DFT results

compound, symmetry, functional, length of lattice vector a [Å], lattice constant c [Å]
trigonal In₃P₂As, "P3m1, #156", r²SCAN, 4.222, 10.35